La(OH)$_{2}$F (P2$_{1}$/m, No. 11); DFT (r2SCAN); mean Bader basin volume (La) 17.3 Å³; mean Bader basin volume (O) 14.8 Å³; mean Bader basin volume (H) 3.6 Å³; mean Bader basin volume (F) 14.6 Å³